DFT results

We ran r2SCAN on Sc2VIr5B2 in P4/mbm (remark: metallic, and in good metals electrons carry most of the heat) and found that its Pugh ratio (K/G) is 2.08, its longitudinal speed of sound is 5.46 km/s, its transverse sound velocity is 2.95 km/s, its mean sound speed is 3.30 km/s, its Debye temperature θD is 413 K and its glass limit of κ_lat is 1.1 W/m·K.
We ran r2SCAN on In13Ag9Sr4 in P-6m2 and found that its ΔHf is -0.31 eV per atom.